{"compound": "Sc₂IrAg", "space_group": "P4/mmm, #123", "method": "MS2", "remark": "doubtful: it includes the strain energy of another functional's geometry", "formation energy [eV/atom]": -0.65}
{"compound": "BaPtSe", "space_group": "P6₃/mmc, #194", "method": "r2SCAN", "lowest optical phonon at the zone centre (negative if imaginary) [cm⁻¹]": 39.93}